Simulation summary

Crystal; Space group; Case; Functional; Remark; Result
Cr3Mn3O8; C2/m; Ta substituting for Cr (site 1 of 2), 1 in 6; PBEsol; not the ground state; "net spin magnetic moment per cell 42.98 Bohr magnetons; maximum site-projected spin moment 4.003 Bohr magnetons"
WFeBa₂O₆; Fm3̄m; Cu_Fe defect, substituted fraction x = 1/4; r2SCAN; -; "net spin magnetic moment per cell 13 Bohr magnetons; maximum site-projected spin moment 3.819 Bohr magnetons"
titanite-type AlCaSiO₄F; -; In_Si defect, substituted fraction x = 1/4; PBEsol+SOC; -; "net spin magnetic moment per cell 0.999 Bohr magnetons; maximum site-projected spin moment 0.344 Bohr magnetons; maximum magnitude of the site-projected orbital moment 0.002 Bohr magnetons"
α-tellurium(IV) oxide; -; Ir_Te defect, dopant: Ir, 12.5%; HSE06; -; "net spin magnetic moment per cell 1 Bohr magnetons; maximum site-projected spin moment 0.590 Bohr magnetons"
orthorhombic lanthanum yttriate; -; Ce_La defect, substituted fraction x = 1/8; PBEsol+SOC; -; "net spin magnetic moment per cell 0.933 Bohr magnetons; maximum site-projected spin moment 0.902 Bohr magnetons; maximum magnitude of the site-projected orbital moment 0.623 Bohr magnetons"
SrBaPBr; R3m; V_Sr⁰ defect, 28-atom host supercell; PBEsol; -; "net spin magnetic moment per cell 2 Bohr magnetons; maximum site-projected spin moment 0.172 Bohr magnetons"
Nb₂SrBa₃O₉; P3̄m1; C_O defect (6-fold site), substituted fraction x = 1/18; PBEsol; -; "net spin magnetic moment per cell 2 Bohr magnetons; maximum site-projected spin moment 1.140 Bohr magnetons"
Li2MgI4; Cmmm; Te substituting for I (5-fold site), 1 in 16; optB86b-vdW; -; "net spin magnetic moment per cell 0.997 Bohr magnetons; maximum site-projected spin moment 0.358 Bohr magnetons"
CuC4N2H4Cl2; -; neutral Cl vacancy in a sheet, 26-atom cell; r2SCAN+rVV10; -; "net spin magnetic moment per cell 1 Bohr magnetons; maximum site-projected spin moment 0.356 Bohr magnetons"
SnZrCa₂N₄; P2/m; V_Ca⁰ defect (site 1 of 2), 32-atom host supercell; r2SCAN; doubtful: the moment doesn't fit the electron count, so bands are partly filled on this k-mesh; "net spin magnetic moment per cell 1.794 Bohr magnetons; maximum site-projected spin moment 0.292 Bohr magnetons"
Al₆C₃N₂; R3̄m; Te_N defect, substituted fraction x = 1/8; LDA; doubtful; "net spin magnetic moment per cell 0.118 Bohr magnetons; maximum site-projected spin moment 0.003 Bohr magnetons"
Zr3GeO8; I-42m; Er substituting for Zr (4-fold site), 1 in 12; AM05+U; doubtful; "net spin magnetic moment per cell 2.143 Bohr magnetons; maximum site-projected spin moment 2.960 Bohr magnetons"
Zn₂Cd₂Se₃Te; R3m; Cu_Cd defect (site 1 of 2), substituted fraction x = 1/8; r2SCAN+D3(BJ); doubtful: the moment doesn't fit the electron count, so bands are partly filled on this k-mesh; "net spin magnetic moment per cell 0.556 Bohr magnetons; maximum site-projected spin moment 0.228 Bohr magnetons"
LaCsS₂; R3̄m; P_S defect, substituted fraction x = 1/14; LDA; -; "net spin magnetic moment per cell 1 Bohr magnetons; maximum site-projected spin moment 0.725 Bohr magnetons"
tellurium(IV) iodide; P1̄; V_I⁰ defect (site 4 of 4), 30-atom host supercell; B3LYP; -; "net spin magnetic moment per cell 1 Bohr magnetons; maximum site-projected spin moment 0.356 Bohr magnetons"
tribarium silicate; I4/mcm; Au_Si defect, substituted fraction x = 1/4; r2SCAN-L; -; "net spin magnetic moment per cell 1.001 Bohr magnetons; maximum site-projected spin moment 0.201 Bohr magnetons"